First-principles data

When mobile electrons in Sr<sub>2</sub>PtTeO<sub>6</sub> [C2/m, no. 12] is calculated with r²SCAN + SOC, the Seebeck coefficient at 300 K (doping 1e+18 per cm³) is -685 μV/K, the Seebeck coefficient at 300 K (doping 1e+19 per cm³) is -486 μV/K, the Seebeck coefficient at 300 K (doping 1e+20 per cm³) is -290 μV/K and the Seebeck coefficient at 300 K (doping 1e+21 per cm³) is -107 μV/K.

We ran r²SCAN + SOC on electrons in SbTeSe [C2/m] (remark: The undoped crystal's own electrons and holes change the coefficient by 10 μV/K or more up to 10¹⁹ per cm³ at 300 K, up to 10²⁰ at 600 K and up to 10²⁰ at 900 K, and the second set's often at heavier doping and lower temperature too. Those values, of which some even have their sign reversed, hang on the overlap, and on giving electrons and holes the same relaxation time. r2SCAN can close a real gap. HSE06 gives these bands a gap of 0.21 eV) and found that its Seebeck coefficient at 300 K (doping 1e+18 per cm³) is -10 μV/K, its Seebeck coefficient at 300 K (doping 1e+19 per cm³) is -66 μV/K, its Seebeck coefficient at 300 K (doping 1e+20 per cm³) is -55 μV/K and its Seebeck coefficient at 300 K (doping 1e+21 per cm³) is -35 μV/K.

We ran HSE06 + SOC on mobile electrons in CuZn<sub>3</sub>InS<sub>5</sub> [P1, no. 1] and found that its highest power factor over relaxation time (300 K) is 1.8 ×10¹⁰ W/(m K² s), its highest power factor over relaxation time (600 K) is 4.9 ×10¹⁰ W/(m K² s) and its highest power factor over relaxation time (900 K) is 8.4 ×10¹⁰ W/(m K² s).

When Zn<sub>2</sub>Fe<sub>3</sub>RhO<sub>8</sub> [R-3m, no. 166] (at 600 K) is calculated with r²SCAN+U, the lattice thermal conductivity (a) is 9.5 W/(m K), the lattice thermal conductivity (b) is 9.5 W/(m K) and the lattice thermal conductivity (c) is 9.9 W/(m K).

We ran DFT (r2SCAN) on Pd<sub>9</sub>Si<sub>2</sub> [Pnma, no. 62] (at 300 K) and found that its frequency below which heat is carried in 100 nm grains (50%) is 43 cm-1 and its frequency below which heat is carried in 100 nm grains (90%) is 124 cm-1.

When herderite (CaBe(PO<sub>4</sub>)F) is calculated with DFT (r2SCAN), the mean phonon frequency (Ca) is 207 cm-1, the mean phonon frequency (Be) is 700 cm-1, the mean phonon frequency (P) is 654 cm-1, the mean phonon frequency (O) is 540 cm-1 and the mean phonon frequency (F) is 304 cm-1.

We ran DFT (r2SCAN) on YAg(CO3)2 [C2/c] and found that its rms displacement along one axis at 0 K (Ag) is 0.051 Å, its rms displacement along one axis at 0 K (Y) is 0.037 Å, its rms displacement along one axis at 0 K (C) is 0.053 Å and its rms displacement along one axis at 0 K (O) is 0.066 Å.

When olivine-type Ca<sub>2</sub>SiS<sub>4</sub> is calculated with DFT (r2SCAN), the highest mode slope is 7.3 cm-1/GPa, the highest mode Gruneisen parameter is 0.61, the least Gruneisen parameter of modes from 50 cm-1 is -1.4 and the bulk modulus is 45 GPa.

We ran DFT (r2SCAN) on Ba<sub>3</sub>CaSb<sub>2</sub>O<sub>9</sub> [C2/c, no. 15] and found that its highest polar longitudinal frequency is 759 cm-1.

When Y<sub>6</sub>PdBr<sub>10</sub> [P-1, no. 2] is calculated with r²SCAN + SOC (remark: The undoped crystal's own electrons and holes change the coefficient by 10 μV/K or more up to 10¹⁹ per cm³ at 600 K and up to 10²⁰ at 900 K, and the second set's often at heavier doping and lower temperature too. Those values, of which some even have their sign reversed, hang on the gap, and on giving electrons and holes the same relaxation time. r2SCAN usually makes a gap too narrow. HSE06 gives these bands a gap of 0.72 eV), the undoped Seebeck coefficient (third, 300 K) is -251 μV/K, the undoped Seebeck coefficient (third, 600 K) is -264 μV/K and the undoped Seebeck coefficient (third, 900 K) is -224 μV/K.

We ran r²SCAN + SOC on holes in Cd5(BO3)3F [Cm] (remark: The holes are so heavy that they may hop rather than move in bands, which the calculation assumes) and found that its Seebeck coefficient at 300 K (doping 1e+18 per cm³) is 774 μV/K, its Seebeck coefficient at 300 K (doping 1e+19 per cm³) is 576 μV/K, its Seebeck coefficient at 300 K (doping 1e+20 per cm³) is 377 μV/K and its Seebeck coefficient at 300 K (doping 1e+21 per cm³) is 176 μV/K.

We ran r²SCAN+rVV10 and r²SCAN on RbLaSe<sub>2</sub> [R-3m, no. 166] and found that its electron Frohlich coupling is 2.37, its electron polaron binding is 57 meV, its electron polaron mass is 1.1 m_e, its hole Frohlich coupling is 2.86, its hole polaron binding is 69 meV and its hole polaron mass is 1.8 m_e.

We ran r²SCAN + SOC on electrons in KCu3Se2 [C2/m] (remark: The undoped crystal's own electrons and holes change the coefficient by 10 μV/K or more up to 10¹⁸ per cm³ at 600 K and up to 10¹⁹ at 900 K, and the second set's often at heavier doping and lower temperature too. Those values hang on the gap, and on giving electrons and holes the same relaxation time. r2SCAN usually makes a gap too narrow. HSE06 gives these bands a gap of 1.02 eV) and found that its Seebeck coefficient at 600 K (doping 1e+18 per cm³) is -237 μV/K, its Seebeck coefficient at 600 K (doping 1e+19 per cm³) is -203 μV/K and its Seebeck coefficient at 600 K (doping 1e+20 per cm³) is -80 μV/K.

When Mg<sub>3</sub>Nb<sub>6</sub>O<sub>11</sub> [P-3m1, no. 164] is calculated with DFT (r2SCAN) (remark: By 300 K the gap moves by over half of itself, which is too much for a theory of second order), the band gap's slope at 300 K (by vibrations at a fixed lattice) is -0.24 meV/K, the band gap's zero point shift (by vibrations at a fixed lattice) is -220 meV and the band gap's shift at 300 K (by vibrations at a fixed lattice) is -252 meV.

When KAlH<sub>4</sub>P<sub>4</sub>O<sub>14</sub> [P-1, no. 2] is calculated with r²SCAN and r²SCAN+rVV10, the static dielectric constant is 5.3.

When leonardsenite (MgAlF<sub>5</sub>·2H<sub>2</sub>O) is calculated with DFT (r2SCAN), the isochoric specific heat at 298 K is 1.15 J/(g K).